According to r2SCAN meta-GGA, Cr substituting for Sn in Cd2SnO4 (Pbam) (1 in 4) has a cell length a of 5.554 Å, a lattice parameter b of 9.873 Å, a lattice constant c of 3.167 Å, a doped-site bond distance d_avg, averaged over the 6 nearest neighbours of 1.962 Å and a per-atom volume change ΔV/V_0 of -2.221 %.

According to DFT (PBEsol), a neutral Pb-on-Se antisite in Li2PbGeSe4 (I-42m) (32-atom cell, from the pure elements) has a formation energy of 2.27 eV.

At the DFT-LDA level, the Ti8N3O2(110) surface (No. 12) (5.0-Å-thick slab) shows a work function Φ of 3.11 eV.

According to r2SCAN meta-GGA, a neutral Ge-on-Ta antisite defect in Ta6AlGe (No. 200) (32-site supercell) has an electronic density of states near the Fermi level (within about 0.4 eV) of 0.807 states/eV per atom.

According to r2SCAN meta-GGA, TaRuPt2 (No. 123) has a cell length a of 3.865 Å and a lattice constant c of 4.046 Å.

At the HSE06 hybrid DFT level, the (001) surface of Nb6Mo5Rh (Immm) (20.3 Å film) (remark: doubtful: it includes the strain energy of another functional's geometry) shows a specific surface energy of 3.14 J/m^2.

At the DFT (PBEsol) level, the Ga2Al2NP3(11-20) surface (No. 156) (5.5-Å-thick slab) shows a specific surface energy of 0.72 J/m^2.

At the PET-MAD-S 1.6 (machine-learned potential) level, a neutral N interstitial in Be2Hf (P6/mmm) (36-atom cell, Hf-rich) shows a formation energy of -1.88 eV.

At the r2SCAN meta-GGA level, a Bi dopant on a Te site (site 1 of 3) in HgZn4Te5 (No. 119) (on 1 of 25 sublattice sites) (remark: doubtful) shows a total magnetic moment per cell of 0.286 μB and a largest atomic spin magnetic moment of 0.046 μB.

According to r2SCAN meta-GGA, a neutral interstitial B atom in NiGeP3 (No. 9) (supercell size: 30 atoms, reference: pure elements) has a formation energy of 2.20 eV.

According to HSE06 hybrid DFT, the AgAl3(010) surface (No. 59) (8.0-Å-thick slab) has a work function Φ of 4.35 eV.

At the PBEsol+DMFT level, NiIn2SnO6 (No. 146) shows a highest long-lived on-site d-electron moment in the paramagnetic (PM) phase of 1.877 μB and a maximum short-time (τ = 0) d-shell moment of 1.912 μB.

At the optB88-vdW level, TiAu4 (C2/m) shows an electronic density of states near the Fermi level (within about 0.4 eV) of 0.770 states/eV per atom.

At the SevenNet-0 (machine-learned potential) level, a neutral Sb vacancy (next to 2 Al and 2 Ga) in Ga2AlSb3 (No. 8) (supercell size: 36 atoms, reference: pure elements) shows a formation energy of 2.32 eV.

According to r2SCAN+D3(BJ), a Sb dopant on a Sn site in VSnS2Se2 (No. 164) (on 1 of 4 sublattice sites) has a substitution energy E_sub of 1.19 eV.

According to DFT (PBEsol), VNbO4 (No. 12) has a heat of formation of -2.56 eV per atom.

At the DFT-LDA level, the Li2MgZnN2(11-20) surface (No. 160) (8.7-Å-thick slab) (remark: doubtful: it includes the strain energy of another functional's geometry) shows a specific surface energy of 1.45 J/m^2.

At the HSE06 hybrid DFT level, a Si dopant on an O site (next to 2 Mo and 1 Zn) in Zn2Mo3O8 (No. 186) (on 1 of 16 sublattice sites) (remark: doubtful: it includes the strain energy of another functional's geometry) shows a substitution energy E_sub of 4.01 eV.

At the HSE06 hybrid DFT level, Fe2PdB2 (P4/mbm) shows a theoretical VBM–CBM gap of 0.00 eV.

According to r2SCAN+SOC, an As dopant on a Sb site (next to 4 Ga and 2 Sb) in In2Ga3Sb5 (No. 22) (on 1 of 15 sublattice sites) has an electronic density of states near the Fermi level (within about 0.4 eV) of 0.384 states/eV per atom.

At the HSE06 hybrid DFT level, PbZrO3 (R3c) shows a density ρ of 7.878 g/cm³, a cell length a of 5.881 Å, a lattice constant c of 14.63 Å and an average distance from Zr to its 6 nearest neighbors of 2.108 Å. Measurements on PbZrO3 (Pbam) find a density of 8.3 g/cm³.

According to r2SCAN+rVV10, the TaWSi(010) surface (No. 46) (12.0-Å-thick slab) (remark: doubtful: it includes the strain energy of another functional's geometry) has a specific surface energy of 3.49 J/m^2.

At the r2SCAN meta-GGA level, a neutral Ag vacancy in BaLa3Ag4 (No. 123) (32-site supercell) shows an average outward relaxation of the first-neighbor shell around the defect of 0.006 Å and a maximum host-atom displacement of 0.202 Å.

According to r2SCAN+D3(BJ), the Hf5Te4(101) surface (No. 87) (10.5-Å-thick slab) has an electronic density of states near the Fermi level (within about 0.2 eV) of 0.591 states/eV per atom.